## silicon-I, tin-nitrogen pair (Sn_Si–N_i), charge -1, Cs symmetry, local vibrational mode: the highest of 3
DFT (r2SCAN) results
isotopic shift in harmonic frequency on replacing the defect's ¹⁴N with ¹⁵N: -24.6 cm⁻¹

## 4H-silicon carbide, phosphorus-carbon pair (P_Si–C_i), 4H polytype, charge -1, C1 but nearly Cs symmetry, local vibrational mode: the 3rd highest of 3, in a phonon gap
DFT (r2SCAN) results
remark: its lab check passed, but had no case like this
¹²C→¹³C isotope shift of the harmonic frequency for the defect's C atom: -2.3 cm⁻¹
Δν_harm (¹²C→¹³C, one C at 1.83 Å from defect P): -5.0 cm⁻¹